We ran r2SCAN on BaZn<sub>2</sub>In<sub>2</sub> [I4/mmm] and found that its plasma energy is 5.51 eV, its root-mean-square Fermi velocity is 8.36 ×10⁵ m/s, its electrical resistivity times electron MFP is 14.1 ×10⁻¹⁶ Ω m², its minimum plasma energy ħω_p is 4.73 eV, its largest intraband plasma frequency is 5.86 eV and its resistivity–mean free path product along the best axis is 12.6 ×10⁻¹⁶ Ω m².

When Nb<sub>3</sub>Mn<sub>4</sub>Al [P4/mmm] is calculated with r2SCAN, the principal component of the electric field gradient at the aluminum site is -0.67 ×10²¹ V/m², the EFG asymmetry parameter η at the Al site is 0.00, the absolute value of eQV_zz/h at the aluminum nucleus is 2.36 MHz and the position of the highest-frequency peak in the aluminum NQR spectrum is 0.708 MHz.

When Mg2PdH4 [C2/c] is calculated with r2SCAN, the ΔH<sub>f</sub> is -0.3 eV/atom.

We ran r2SCAN on Sr3IrGa [Pmmn] and found that its C44 is 1.9 GPa, its C55 is 21.9 GPa and its C66 is 29.5 GPa.